r2SCAN+D3(BJ) gives trigonal GaB5N3P3 in P3m1 (P = 1.5 GPa) a theoretical band gap of 0.00 eV.